First-principles data

NaW<sub>5</sub>ReAsTe<sub>7</sub> in P1; DFT-r2SCAN; net magnetic moment 0.0 μB/atom
LaBiO3 in C2/m; LAK; net magnetic moment 0.0 μB/atom
Li<sub>2</sub>AlHO<sub>2</sub> in P-3m1; DFT-r2SCAN; net magnetic moment 0.0 μB/atom
Mg<sub>2</sub>Ga<sub>4</sub>O<sub>2</sub>S<sub>5</sub>Cl<sub>2</sub> in P-3m1; DFT-r2SCAN; net magnetic moment 0.0 μB/atom
PdAu2 in P-3m1; DFT-r2SCAN; net magnetic moment 0.0 μB/atom
AgAl<sub>2</sub>PS<sub>6</sub> in Fdd2; DFT-HSE06; net magnetic moment 0.0 μB/atom
Co<sub>12</sub>Zn<sub>3</sub>InN<sub>3</sub> in P4mm; DFT-r2SCAN (remark: the magnetic order is undecided); net magnetic moment 0.0 μB/atom
BaLa2Ac2Au4 in Immm; DFT-r2SCAN; net magnetic moment 0.0 μB/atom
TaMoO<sub>4</sub> in I4<sub>1</sub>md; DFT-r2SCAN; net magnetic moment 0.0 μB/atom
Pt<sub>3</sub>In<sub>2</sub>P<sub>2</sub> in R-3m; r2SCAN+rVV10; net magnetic moment 0.0 μB/atom
Ge2NbN4 in P63/mmc; DFT-r2SCAN (remark: the magnetic order is undecided); net magnetic moment 0.1 μB/atom
Ta<sub>3</sub>Se<sub>2</sub> in I4/mmm; r2SCAN+D4; net magnetic moment 0.0 μB/atom
KNaMgSnSe<sub>4</sub> in C2/c; r2SCAN+rVV10; net magnetic moment 0.0 μB/atom
Pb7TcS24 in Cm; r2SCAN+rVV10 (remark: the magnetic order is undecided); net magnetic moment 0.1 μB/atom
Pb<sub>4</sub>Ru<sub>4</sub>O<sub>13</sub> in Pmma; DFT-r2SCAN; net magnetic moment 0.0 μB/atom
V3Mn4Al in Pmmm; DFT-r2SCAN; net magnetic moment 0.5 μB/atom